When GeSi2C2Sn (P3m1, trigonal) (biaxial ε∥ = +2.25%, (0001) plane) is calculated with SCAN, the computed energy band gap is 0.00 eV.
We ran DFT-PBE on GeZn2PSb (P4mm, tetragonal) (3 GPa) and found that its volume strain εV is -5.596 %.
We ran DFT-PBEsol on Sc2InAlN4 (P2/m) and found that its computed minimum direct band gap is 1.468 eV.
We ran DFT-PBEsol on a sheet of ZnGa2O4 and found that its average in-plane Young's modulus of the sheet is 182.1 N/m.